formula & case & theory & remark & defect transition level (+2/+1) above E$_V$ of In$_{0.5}$Ga$_{0.5}$As [eV] \\
\hline
O vacancy with 2 H atoms added near the interface between Al$_2$O$_3$ and cation-terminated In$_{0.5}$Ga$_{0.5}$As(001) & 0.1 Å into the In0.5Ga0.5As from interface 1, the upper cation-terminated (001) face of In0.5Ga0.5As against Al2O3 & HSE06 & one site in one model; one charge is only metastable; this method missed its lab check & 0.89 \\